Simulation summary

Compound  Space group  Case  Functional  Remark  Result
SiHF_ad → SiF_ad + H_ad on δ-Ni2Si (100) (Ni-terminated, axes b < a < c)  -  -  harmonic transition-state theory on optB88-vdW//rev-vdW-DF2  the same calculation in rev-vdW-DF2 missed its lab check on barriers  log10 kf(200 °C) in s⁻¹ 11.0; log10 kf(300 °C) in s⁻¹ 11.4; log10 kf(400 °C) in s⁻¹ 11.7; log10(k_rev/s⁻¹) at 300 °C, per site at unit coverages 12.1
pseudomorphic Co film on Ag(111)  -  2 monolayers  r²SCAN+rVV10  -  WF 4.19 eV; shortest distance between the first layer and substrate Ag atoms 2.74 Å; Bader atomic charge averaged over the first layer 0.10 e; size of the outermost atomic layer's Hirshfeld spin moment, per atom 2.12 μB; top-layer d-band center, εd − EF -2.05 eV
bixbyite In2O3  Ia-3  S migration by the vacancy mechanism, path: the lowest for long-range travel, on O's site, paired with a vacancy of O, charge +2  r²SCAN  not checked against measurements  migration energy 2.47 eV
amorphous Ga-Zn-O with Ga:Zn = 1:2  -  O atom (bonded to 1 Ga and 3 Zn; 2.86 Å from the defect) at an O vacancy (charge 0; the missing O was bonded to 1 Ga and 2 Zn; nearest metals Ga at 1.5 Å, Zn at 1.6 Å, Zn at 2.0 Å, Ga at 3.1 Å and Zn at 3.6 Å)  r²SCAN  not checked against measurements; a learned potential made the glass; with the core hole its sign may differ  initial-state O 1s core-level shift (CLS) from the mean O binding energy in the defect-free film 0.21 eV; O 1s binding energy shift in the initial-state approximation, relative to the same atom without the defect -0.03 eV
gas-phase dissociation ZnEt(OiPr)⁺ → Zn(OiPr)⁺ + C2H5  -  -  ωB97M-V//ωB97X-D3(BJ)  not checked against measurements  dissociation energy (T = 0 K) 2.30 eV
SiH4 adsorbed on Ni/Si-terminated NiSi(010) (axes b < a < c)  -  -  rev-vdW-DF2  some starts fell apart, so it may be short-lived  zero-point energy change on adsorption (ΔZPE) 0.03 eV; Bader net charge Q_ads -0.04 e; adsorption-induced work function change at a coverage of one adsorbate per 1.16 nm² -0.13 eV; highest harmonic wavenumber of the adsorbate 2151 cm^-1
SiI4 adspecies on the Si termination of CoSi2(111)  -  -  optB88-vdW//rev-vdW-DF2  the same calculation in rev-vdW-DF2 missed its lab check on binding energies  harmonic free energy of adsorption at 10 Pa and 200 °C 0.48 eV; harmonic free energy of adsorption at 10 Pa and 300 °C 0.74 eV; harmonic free energy of adsorption at 10 Pa and 400 °C 1.00 eV
2H-WSe2 (monolayer, free-standing), defect: NH2_Se  -  -  HSE06  not checked against measurements  formation energy when neutral (from N2 gas, H2 gas and solid Se) 1.45 eV
aqueous complex formation ([Cd(H2O)7]^2+ + C2H7NO = [Cd(C2H7NO)(H2O)4]^2+ + 3 H2O)  -  ligand, in any protonation state: ethanolamine  r²SCAN-D4/SMD//B3LYP-D4 with no outer waters  the same calculation in ωB97M-V/SMD missed its lab check; the method's mean absolute error on like measurements is 8.8 log units  log K for binding at 25 °C 6.3
cubic Ir  Fm-3m, no. 225  self-supporting film (orientation (110), thickness 0.68 nm), 5 atomic layers, with 9.5 Cl atoms/nm² adsorbed in an ordered layer on the top face  r²SCAN  magnetic here, unlike the bulk, perhaps spuriously; functionals differ widely on its moments  DOS at EF per conductor atom 1.26 states/(eV atom)
the gas-phase dissociative electron attachment e⁻ + SnMe(NH2)3 → SnMe(NH2)2⁻ + NH2  -  -  r²SCAN-D4//ωB97X-D3(BJ)  not checked against measurements  thermochemical onset at 0 K 1.19 eV
aqueous cleavage of the Ti-N bond of Ti(OH)3-NHTi(OH)3 (a cluster model of the oxidised surface of a nitride of Ti) by oxalic acid  -  3 further explicit waters, etchant at 1 mol/L, a path on which the metal first binds the new group  LC-ωPBE-D3(BJ)/SMD//B3LYP-D4  this method missed its lab check; rough, as its top isn't a saddle; the metal has fewer neighbors than in many solids, so may react far more easily than its film; the metal may hold too few waters; ωB97M-V's barriers on metals are below measured ones; forms with a further bridge, which can be much lower, were left out  maximum Gibbs energy rise from the reactants or any minimum to a later transition state at 25 °C 69.6 kJ/mol; log10(k_Eyring/s⁻¹) per bond at 25 °C with 1 mol/L etchant 0.6
SiO2 on Si0.75Ge0.25(110) strained to Si  -  Si dangling bond (backed by three Si, a centre of the Pb family) with N in place of the Si near the interface, 0.8 Å into the Si0.75Ge0.25 from interface 2  r²SCAN  one site in one model; one charge is only metastable; the same calculation in HSE06 missed its lab check  thermodynamic charge transition level ε(0/-2) referenced to the Si0.75Ge0.25 valence band maximum 1.47 eV
amorphous InGaZnO4 of low density (5.53 g/cm³)  -  O vacancy holding one H (charge 0; as H on metal; the missing O was bonded to 3 In and 1 Ga; nearest metals In at 1.9 Å, Zn at 2.1 Å, In at 2.3 Å, Ga at 3.0 Å and Ga at 3.5 Å)  r²SCAN  not checked against measurements; a learned potential made the glass; this form is never the stable one in HSE06  rms EPR linewidth ΔB_rms (whole pattern, In, Ga and H hyperfine structure) 396.4 mT; rms width of the whole ESR spectrum from In, Ga and H hyperfine coupling with the dominant nucleus omitted 63.0 mT; PR_spin (fraction of cell, ≈170 atoms) 0.051
W-doped polar orthorhombic (Pca2_1) HfO2 with W on 6.25% of the cation sites and compensating vacancies on 3.12% of the cation sites  -  stress-free, one quasi-random Hf29W2O64 cell, uniform polarization reversal with the polar and spacer layers swapping roles  PBEsol  the same calculation in r2SCAN+rVV10 missed its lab check; real films switch at far lower fields  ideal coercive field from the steepest point of the switching energy profile, forward 13.1 MV/cm; backward intrinsic coercive field (maximum-slope estimate from the switching path) 12.2 MV/cm
pristine TiN(100) compared to amorphous Si3N4 bearing NH2 (4.3 nm⁻²) and NH (4.3 nm⁻²)  -  initial uptake of RuO4 after the inhibitor 1,2,4-triazole (100 Pa; a full layer wherever it stays), precursor at 10 Pa  transition-state theory on r²SCAN+rVV10 (no better than guessing on published processes)  this method missed its lab check on sticking probabilities; first steps on ideal surfaces, not a film's selectivity; one patch of a glass that a learned potential made; the limits are for a further step that takes 1 s or no time; the slab has a lower form; this approach missed its lab check on selectivity; uptake on TiN(100) is rough  lower limit of the base-10 logarithm of the rate of uptake on TiN(100) relative to that on Si3N4 at 150 °C -3.5; lower limit of the base-10 logarithm of the rate of uptake on TiN(100) relative to that on Si3N4 at 250 °C -2.7; lower limit of the base-10 logarithm of the rate of uptake on TiN(100) relative to that on Si3N4 at 350 °C -2.1; upper estimate of the log10 relative uptake rate, TiN (100) versus Si3N4, at 150 °C -0.5; upper estimate of the log10 relative uptake rate, TiN (100) versus Si3N4, at 250 °C -0.3; upper estimate of the log10 relative uptake rate, TiN (100) versus Si3N4, at 350 °C -0.2
BHCl2(ads) → BHCl(ads) + Cl(ads) on the W(110) surface  -  -  r²SCAN+rVV10//rev-vdW-DF2  the same calculation in rev-vdW-DF2 missed its lab check  transition-state energy relative to the adsorbed reactant 0.06 eV; apparent activation barrier, referenced to the gas-phase reactant -2.73 eV
clean β-Si3N4(0001) surface  -  surface N atom (bonded to 2 Si, and to Hf of the adsorbate; 0.4 Å below the adsorbate-free surface's top heavy atom; one of 3 alike) beside the adsorbed product of the step HfCl4 → HfCl3* + Cl*, coverage 0.67 per nm²  PBEsol ΔSCF on r²SCAN+rVV10 geometries  its lab check passed, but had no case like this; the surface is metastable, as it has a lower form; the product may have lower forms  N 1s BE (vs. E_vac of the adsorbate-free surface, one-point calibration to experiment) 402.92 eV; XPS chemical shift of N 1s from the substrate component 0.11 eV
rearranged OH-terminated amorphous SiO2 after adsorption of 4.1 HCl/nm²  -  1.45 nm² cell  r²SCAN+rVV10  a rebuilt layer, which a real surface needn't reach; one patch of a glass that a learned potential made  average Bader charge, before surface modification, on surface O atoms that receive 1 added H -1.68 e; mean net atomic charge (Bader) after modification, surface O with 1 added H neighbors -1.47 e; initial mean bond distance to back-bonded Si neighbours, intact bonds, for surface O that takes up 1 added H 1.631 Å; dbb(O–Si), mean over intact back bonds, after modification, surface O bonded to 1 added H 1.628 Å
a-In–Ga–Zn–O with cation ratio In:Ga:Zn = 1:2:1  -  O atom (neighbours Ga at 1.82 Å (which has 4 O), In at 2.21 Å (4 O), In at 2.24 Å (6 O); 4.9 Å from the defect) at an O vacancy holding one H (charge 0; as H on metal; the missing O was bonded to 1 In and 2 Ga; nearest metals Ga at 1.9 Å, Ga at 1.9 Å, Zn at 3.0 Å, Ga at 3.1 Å and Ga at 3.2 Å)  LAK on r²SCAN geometries  not checked against measurements; a learned potential made the glass; this form is never the stable one in HSE06  A_iso(¹⁷O) -61.9 MHz; smallest-magnitude ¹⁷O A-tensor principal component -52.7 MHz; principal value of A(¹⁷O) with the second-largest magnitude -53.0 MHz; principal ¹⁷O hyperfine coupling constant of largest magnitude -80.1 MHz
bare Ge(100), with buckled dimers (p(2×2))  -  C atom (bonded to H, O and 2 C) of intact adsorbed iPrOH, coverage 0.78 per nm²  HSE06 ΔSCF on r²SCAN+rVV10 geometries  not checked against measurements; less sure, as electrons probably drifted into a level that the hole pulls down  core-level C 1s binding-energy shift (relative to C bonded to H, O and 2 C in gaseous iPrOH) -0.54 eV
solution-phase exchange [WO2F2(OH)(H2O)]⁻ + HF ⇄ [WO2F3(H2O)]⁻ + H2O (solvent: water)  -  -  PBE0-D3(BJ)/SMD//B3LYP-D4 with no outer waters  not checked against measurements, and ωB97M-V/SMD's mean absolute error on binding constants is 8.1 log units  common logarithm of the reaction equilibrium constant at 25 °C 6.3
reaction Ru(cyclo[C(CHCH3)CHCHCHCH])(EtCp)* → Ru(EtCp)* + cyclo[C(CHCH3)CHCHCHCH]* on Ru(0001)  -  -  harmonic transition-state theory on optB88-vdW//rev-vdW-DF2  the same calculation in rev-vdW-DF2 missed its lab check on barriers  log10 kf(200 °C) in s⁻¹ 12.5; log10 kf(300 °C) in s⁻¹ 12.7; log10 kf(400 °C) in s⁻¹ 12.8; log10(k_rev/s⁻¹) at 300 °C, per site at unit coverages 3.7
Al-doped, O-deficient anatase TiO2 (2 Al_Ti + 1 V_O in 24 f.u.)  -  lowest arrangement found, stress-free  PBEsol  the same calculation in r2SCAN+rVV10 missed its lab check; these methods wrongly put other TiO2 phases below rutile  energy relative to rutile -56.4 meV per formula unit
cubic AsB  -  point defect Hf_B, charge +1, Hf relaxed off the site  r²SCAN  -  Hf displacement from the ideal lattice site 1.00 Å
one F solute atom at a top-plane substitutional site of the Mo(321) stepped surface  -  F relaxes off the site  r²SCAN+rVV10 on rescaled rev-vdW-DF2 geometries  the same calculation in rev-vdW-DF2 missed its lab check on pure metals; metastable, as the impurity lies lower away from the site  formation energy of substitutional F on the Mo site relative to HF(g) − 1/2 H2(g) and Mo(s) -1.45 eV; ΔE_seg (this site minus the equivalent site at 4.0 Å depth) -5.21 eV
clean (111) facet of Cu  -  reaction [C4H9S]* + HfCp2Cl2 → Cl* + [C4H9S]Hf(C5H5)2Cl (HfCp2Cl2 = dichlorobis(cyclopentadienyl)hafnium) at a full inhibitor layer of butanethiol (bound by BuSH → C4H9S* + ½ H2; 6.1 per nm²), less one molecule per cell,, 1.48 nm² cell, gas at 10 Pa  transition-state theory on rev-vdW-DF2//r²SCAN+rVV10  not checked against measurements; an inhibitor lifts off the surface, over an unknown barrier; from a constrained structure, not a true saddle; with estimated vibrations  log10 of the first-order rate constant for reaction of the adsorbed species, in s⁻¹, at 250 °C -19.6
NiAl  Pm-3m  -  r²SCAN  -  ⟨q_Bader⟩ (Ni) -1.88 e; ⟨q_Bader⟩ (Al) 1.88 e
gas-phase reaction Mg(OiPr)2 + NH3 → Mg(NH2)(OiPr) + iPrOH  -  -  PBE0-D3(BJ)  not checked against measurements  reaction enthalpy at 298 K 58.2 kJ/mol; ΔS_rxn at 298 K and 1 bar 37 J/(mol K)
amorphous In-Ga oxide (In:Ga = 1:5)  -  Ga atom (neighbours O at 1.89, 1.92, 2.02 and 2.04 Å; nearest metal Ga at 3.08 Å; 1.86 Å from the defect) with the most spin in its sphere at an O vacancy (charge +1; the missing O was bonded to 1 In and 2 Ga; nearest metals Ga at 1.9 Å, In at 2.2 Å, Ga at 2.4 Å, Ga at 3.4 Å and Ga at 3.7 Å)  LAK on r²SCAN geometries  a learned potential made the glass; this form is never the stable one in HSE06  local s spin magnetization inside the PAW sphere 0.102 electrons; p component of the local spin magnetization in the PAW sphere 0.082 electrons; nd↑ − nd↓ in the atom's PAW sphere 0.009 electrons
gas-phase dissociation Hf(vinyl)Cl3 → Hf(vinyl)Cl2 + Cl  -  -  r²SCAN-D4//ωB97X-D3(BJ)  not checked against measurements  BDE at 0 K 5.24 eV
the gas-phase dissociation AlH(OMe)2 → AlH(OMe) + OCH3  -  -  ωB97M-V//ωB97X-D3(BJ)  not checked against measurements  BDE at 0 K 4.94 eV